Calculated properties

Within r²SCAN+D3(BJ), tetragonal Bi3S3O2 (I4/mmm, tetragonal) (+2.4% biaxial strain in the (001) plane) is found to have an elastic strain energy of 14.29 meV/atom and an average in-plane normal stress (+ tensile, − compressive) of 4.490 GPa.
Within DFT (r2SCAN), Bi2GeO5 (Cmc21) (+3% biaxial strain in the (001) plane) is found to have an elastic strain energy of 13.70 meV/atom and an average in-plane normal stress (+ tensile, − compressive) of 4.636 GPa.
Within Stillinger-Weber (force field), CdHgSeTe (R3m) (+2% biaxial strain in the (0001) plane) is found to have an elastic strain energy of 6.348 meV/atom and an average in-plane normal stress (+ tensile, − compressive) of 1.622 GPa.
cubic CoMn2Ge (F-43m, cubic) (+4.5% shear strain between [110] and [001]) was studied in MACE-MPA-0 (machine-learned potential), where its elastic strain energy equals 10.58 meV/atom and its tangential stress equals 6.323 GPa.
Within r²SCAN+D3(BJ)-ATM, rhombohedral Cd5SeTe4 (R3m, rhombohedral) (-3% biaxial strain in the (0001) plane) is found to have an elastic strain energy of 14.45 meV/atom and an average in-plane normal stress (+ tensile, − compressive) of -2.350 GPa.
gallium mononitride (+2% biaxial strain in the (10-10) plane) was studied in DFT (r2SCAN), where its elastic strain energy equals 11.19 meV/atom and its average in-plane normal stress (+ tensile, − compressive) equals 7.712 GPa.
Within EAM (force field), 4H-metallic silver (-2% biaxial strain in the (0001) plane) is found to have an elastic strain energy of 9.259 meV/atom and an average in-plane normal stress (+ tensile, − compressive) of -4.588 GPa.
Within DFT-LDA, Ir3Ga2Al (P4/mmm) (+1.5% biaxial strain in the (001) plane, other dimensions held) is found to have an elastic strain energy of 10.36 meV/atom and an average in-plane normal stress (+ tensile, − compressive) of 7.904 GPa.
Within DFT (r2SCAN), trigonal Al2InNAs2 (P3m1, trigonal) (-1.5% biaxial strain in the (0001) plane) is found to have an elastic strain energy of 5.569 meV/atom and an average in-plane normal stress (+ tensile, − compressive) of -2.951 GPa.
Within hybrid DFT (HSE06), hexagonal zirconium dialuminide (P6/mmm, hexagonal) (-3% uniaxial strain along [1-100]) (remark: doubtful) is found to have an elastic strain energy of 8.327 meV/atom.
half-Heusler RuZrTe (+2.4% uniaxial strain along [111]) was studied in DFT (PBEsol), where its elastic strain energy equals 5.960 meV/atom and its stress along the uniaxial loading direction (positive for tension) equals 3.885 GPa.
rock-salt zirconium(III) nitride (Fm-3m, cubic) (+4.5% shear strain between [001] and [110]) was studied in DFT (PBEsol) (remark: doubtful), where its elastic strain energy equals 7.970 meV/atom.
Within OFR2, monoclinic InKS (P21/m, monoclinic) (+2% biaxial strain in the (001) plane) is found to have an elastic strain energy of 0.858 meV/atom and an average in-plane normal stress (+ tensile, − compressive) of 0.544 GPa.
Within r²SCAN+D3(BJ), LiTaIrAl (F-43m) (+1.5% biaxial strain in the (001) plane) is found to have an elastic strain energy of 5.665 meV/atom and an average in-plane normal stress (+ tensile, − compressive) of 4.232 GPa.
Within DFT (PBEsol), tetragonal AgBaSeF (P4/nmm, tetragonal) (+1% uniaxial strain along [100]) is found to have an elastic strain energy of 0.485 meV/atom and a stress along the uniaxial loading direction (positive for tension) of 0.725 GPa.
FeMn3B2 (Fmm2) (+1% biaxial strain in the (001) plane) was studied in PET-OMat-S (machine-learned potential), where its elastic strain energy equals 1.976 meV/atom and its average in-plane normal stress (+ tensile, − compressive) equals 3.577 GPa.
Within PET-MAD-S 1.6 (machine-learned potential), orthorhombic InMg3Ni2Rh2 (Fmmm, orthorhombic) (+3% biaxial strain in the (100) plane) is found to have an elastic strain energy of 13.33 meV/atom and an average in-plane normal stress (+ tensile, − compressive) of 4.730 GPa.
Within DFT (r2SCAN), CsCl-type potassium hydride (Pm-3m, cubic) (-1.2% biaxial strain in the (001) plane) is found to have an elastic strain energy of 0.949 meV/atom and an average in-plane normal stress (+ tensile, − compressive) of -0.685 GPa.
alpha-quartz SiO2 (P3221) (-2% biaxial strain in the (0001) plane) was studied in DFT (PBEsol), where its elastic strain energy equals 2.673 meV/atom and its average in-plane normal stress (+ tensile, − compressive) equals -1.723 GPa.
monoclinic ThLi2Rb2O4 (C2/m, monoclinic) (+2.25% biaxial strain in the (010) plane) was studied in DFT (PBEsol), where its elastic strain energy equals 5.881 meV/atom and its average in-plane normal stress (+ tensile, − compressive) equals 2.509 GPa.
monoclinic Pb3S2Se (C2/c, monoclinic) (-2.4% biaxial strain in the (001) plane, other dimensions held) was studied in PET-OMat-S (machine-learned potential), where its elastic strain energy equals 11.23 meV/atom and its average in-plane normal stress (+ tensile, − compressive) equals -2.799 GPa.
monoclinic SnCdCu2S2Se2 (C2, monoclinic) (+1.5% biaxial strain in the (001) plane, other dimensions held) was studied in DFT (r2SCAN), where its elastic strain energy equals 4.533 meV/atom and its average in-plane normal stress (+ tensile, − compressive) equals 2.045 GPa.
Within hybrid DFT (HSE06), tetragonal Hg4SSeTe2 (I-42m, tetragonal) (+2.4% uniaxial strain along [110], other dimensions held) is found to have an elastic strain energy of 3.853 meV/atom and a stress along the uniaxial loading direction (positive for tension) of 1.688 GPa.
Within DFT (r2SCAN), zinc telluride (+3% shear strain between [110] and [001]) is found to have an elastic strain energy of 2.701 meV/atom and a tangential stress of 1.010 GPa.